Simulation summary

CdGa2SnN4 (space group Pmn21) was studied in r²SCAN, where its density ρ equals 6.65 g/cc, its energy above the convex hull of competing phases equals 99 meV per atom and its cohesive energy (E_coh) equals 3.88 eV per atom.
ThMo6Te6Se2 (space group R-3) was studied in r²SCAN+rVV10, where its density ρ equals 8.07 g/cc, its energy above the convex hull of competing phases equals 25 meV per atom and its cohesive energy (E_coh) equals 4.74 eV per atom.
alpha-Ti4Bi2O11 was studied in r²SCAN+U, where its density ρ equals 6.21 g/cc and its energy above the convex hull of competing phases equals -4 meV per atom. In experiments on it, the density is 6.1 g/cm³ (single crystal, pycnometric).
rock salt CoO (space group Fm-3m) was studied in r²SCAN+U, where its density ρ equals 6.43 g/cc and its energy above the convex hull of competing phases equals -68 meV per atom. When CoO (Fm-3m) is measured, the density is 6.44 g/cm³ (rock salt, 303 K, X-ray density).
tetragonal ZnOs5Ti6 (space group P4/mmm) was studied in GGA-PBEsol, where its density ρ equals 12.51 g/cc and its electronic density of states at the Fermi level N(EF) equals 0.23 per eV per atom.
orthorhombic Rh2CoO4 (space group Imma) was studied in r²SCAN+U, where its density ρ equals 7.03 g/cc and its energy above the convex hull of competing phases equals 193 meV per atom.
Within r²SCAN+rVV10, Hg2CdZnSeS3 (space group Cm) is found to have a density ρ of 6.39 g/cc, an energy above the convex hull of competing phases of 43 meV per atom and a cohesive energy (E_coh) of 2.57 eV per atom.
rhombohedral Sn3Ti4Pb7O21 (space group R3) was studied in r²SCAN, where its density ρ equals 8.54 g/cc, its energy above the convex hull of competing phases equals 42 meV per atom and its cohesive energy (E_coh) equals 5.20 eV per atom.
orthorhombic PtCo2 (space group Cmcm) was studied in r²SCAN, where its density ρ equals 13.84 g/cc, its energy above the convex hull of competing phases equals 38 meV per atom, its cohesive energy (E_coh) equals 5.13 eV per atom and its electronic density of states at the Fermi level N(EF) equals 0.74 per eV per atom.
trigonal Ti2MgN3 (space group P-3m1) was studied in r²SCAN, where its density ρ equals 4.64 g/cc, its energy above the convex hull of competing phases equals 4 meV per atom, its cohesive energy (E_coh) equals 5.94 eV per atom and its electronic density of states at the Fermi level N(EF) equals 0.19 per eV per atom.
Within r²SCAN, Y3ScO6 (space group Ia-3) is found to have a density ρ of 4.79 g/cc, an energy above the convex hull of competing phases of 29 meV per atom and a cohesive energy (E_coh) of 7.19 eV per atom.
rhombohedral VGaO3 (space group R-3) was studied in r²SCAN+U, where its density ρ equals 5.64 g/cc and its energy above the convex hull of competing phases equals 32 meV per atom.
Within r²SCAN, cubic La3CCl3 (space group I4132) is found to have a density ρ of 4.83 g/cc, an energy above the convex hull of competing phases of 5 meV per atom, a cohesive energy (E_coh) of 5.14 eV per atom and an electronic density of states at the Fermi level N(EF) of 0.31 per eV per atom.
monoclinic Ba4Bi2Cd2O12 (space group Cm) was studied in r²SCAN, where its density ρ equals 7.00 g/cc, its energy above the convex hull of competing phases equals 51 meV per atom and its cohesive energy (E_coh) equals 4.29 eV per atom.
Li2BaMo2O8 (space group C2/c) was studied in r²SCAN, where its density ρ equals 3.65 g/cc, its energy above the convex hull of competing phases equals 37 meV per atom and its cohesive energy (E_coh) equals 5.50 eV per atom.
cubic Nb2Ac2O7 (space group Fd-3m) was studied in r²SCAN, where its density ρ equals 7.76 g/cc, its energy above the convex hull of competing phases equals 125 meV per atom, its cohesive energy (E_coh) equals 6.80 eV per atom and its electronic density of states at the Fermi level N(EF) equals 0.27 per eV per atom.
tetragonal AlCu2BTe4 (space group I-4) was studied in r²SCAN, where its density ρ equals 5.73 g/cc, its energy above the convex hull of competing phases equals 94 meV per atom and its cohesive energy (E_coh) equals 3.47 eV per atom.
Within r²SCAN+rVV10, cubic YSb (space group F-43m) is found to have a density ρ of 4.24 g/cc, an energy above the convex hull of competing phases of 608 meV per atom and a cohesive energy (E_coh) of 4.37 eV per atom. When YSb (Fm-3m) is measured, the density is 5.97 g/cm³ (298 K) and the cohesive energy is 911 kJ/mol, or 4.72 eV per atom (heats of formation).
trigonal WMg2BaN4 (space group P3121) was studied in r²SCAN, where its density ρ equals 5.86 g/cc, its energy above the convex hull of competing phases equals 39 meV per atom and its cohesive energy (E_coh) equals 5.13 eV per atom.
Within r²SCAN, cubic PdTi3N (space group Pm-3m) is found to have a density ρ of 6.40 g/cc, a cohesive energy (E_coh) of 5.70 eV per atom and an electronic density of states at the Fermi level N(EF) of 0.43 per eV per atom.
monoclinic Y2Te3 (space group P2/m) was studied in rev-vdW-DF2, where its density ρ equals 5.45 g/cc, its energy above the convex hull of competing phases equals 71 meV per atom and its electronic density of states at the Fermi level N(EF) equals 0.20 per eV per atom.
Within r²SCAN+D4, trigonal W2Si3As3S4 (space group P-3) is found to have a density ρ of 5.31 g/cc and an energy above the convex hull of competing phases of 18 meV per atom.
Within optB86b-vdW, Bi(OH)Te·2H2O (space group Cm) is found to have a density ρ of 4.50 g/cc and an energy above the convex hull of competing phases of 51 meV per atom.
Within r²SCAN, Nb6Bi (space group P4/nmm) is found to have a density ρ of 9.07 g/cc, an energy above the convex hull of competing phases of 26 meV per atom, a cohesive energy (E_coh) of 5.84 eV per atom and an electronic density of states at the Fermi level N(EF) of 1.12 per eV per atom.
Within r²SCAN, TaNbWMo (space group F-43m) is found to have a density ρ of 13.74 g/cc, an energy above the convex hull of competing phases of 19 meV per atom, a cohesive energy (E_coh) of 7.11 eV per atom and an electronic density of states at the Fermi level N(EF) of 0.59 per eV per atom. In experiments on TaNbWMo (bcc, Im-3m), the density is 13.7 g/cm³.
NiPt3O4 (space group Cmmm) was studied in r²SCAN+U, where its density ρ equals 11.89 g/cc, its energy above the convex hull of competing phases equals 80 meV per atom and its electronic density of states at the Fermi level N(EF) equals 0.21 per eV per atom.
Within r²SCAN, rhombohedral ZrSc6N7 (space group R-3) is found to have a density ρ of 4.75 g/cc, an energy above the convex hull of competing phases of -3 meV per atom, a cohesive energy (E_coh) of 6.71 eV per atom and an electronic density of states at the Fermi level N(EF) of 0.11 per eV per atom.
monoclinic VTi4C4 (space group C2/m) was studied in r²SCAN, where its density ρ equals 4.91 g/cc, its cohesive energy (E_coh) equals 6.87 eV per atom and its electronic density of states at the Fermi level N(EF) equals 0.332 per eV per atom.
monoclinic ordered SiTe0.5S1.5 (space group C2) was studied in r²SCAN+rVV10, where its density ρ equals 3.11 g/cc, its energy above the convex hull of competing phases equals 40 meV per atom and its cohesive energy (E_coh) equals 4.11 eV per atom.
Within r²SCAN, triclinic TbB3O6 (space group P1) is found to have a density ρ of 4.20 g/cc.
TiO (space group P-6m2) was studied in r²SCAN+U, where its density ρ equals 5.48 g/cc, its energy above the convex hull of competing phases equals 96 meV per atom and its electronic density of states at the Fermi level N(EF) equals 0.02 per eV per atom. In experiments on TiO (NaCl type, Fm-3m), the density is 4.93 g/cm³ (vacancies on both sublattices).
Within r²SCAN+U, orthorhombic Nb2CuO6 (space group Pbcn) is found to have a density ρ of 5.63 g/cc and an energy above the convex hull of competing phases of -3 meV per atom. When Nb2CuO6 (phase not stated) is measured, the density is 5.6 g/cm³.